DFT results

| crystal | space group | functional | remark | ΔH_f [eV atom⁻¹] |
|---|---|---|---|---|
| Ti3Nb3C2 | Pmm2 | DFT-PBEsol | - | -0.4 |
| Ag2BaBSe4 | I-42m, #121 | SevenNet-0 (machine-learned potential) | - | -0.6 |
| ordered Al0.25In0.75Br3 | C2, #5 | rev-vdW-DF2 | - | -1.1 |
| In4AuPd3Zr4Mg4 | P-43m, #215 | PET-OMat-S (machine-learned potential) | - | -0.4 |
| AgSbS | Pnma | mBEEF | doubtful: it includes the strain energy of another functional's geometry | -0.1 |
| ordered Ti2Pt2Al0.5In0.5Sb | I-4, #82 | vdW-DF2 | doubtful: it includes the strain energy of another functional's geometry | -0.6 |
| Cu11Al intermetallic | P-62m, #189 | r2SCAN+D3(BJ) | - | -0.1 |
| Rb3Ag3As2 (rubidium silver arsenide) | R-3m, #166 | WC | - | -0.4 |
| Hf2CrN3 | Immm | DFT-HSE06 | doubtful: it includes the strain energy of another functional's geometry | -1.4 |
| ordered ZrIBr0.5Cl0.5 | P1, #1 | HSE06+D3(BJ) | - | -1.5 |
| Hf5ZrFeSn2 intermetallic | Amm2, #38 | r2SCAN+rVV10 | - | -0.3 |
| Sr2Pt4NiGe3 | P-4m2 | DFT-PBEsol | - | -0.7 |
| KLiCd3O4 (potassium lithium cadmium oxide) | Cm, #8 | vdW-DF-cx | doubtful: it includes the strain energy of another functional's geometry | -1.4 |
| Hg2Cd4S3Te3 | Cm, #8 | DFT-HSE06 | - | -0.5 |
| TaVMo intermetallic | P4/nmm, #129 | DFT-PBEsol | - | -0.1 |
| WNi4 intermetallic | I4/m, #87 | OFR2 | doubtful: it includes the strain energy of another functional's geometry | -0.1 |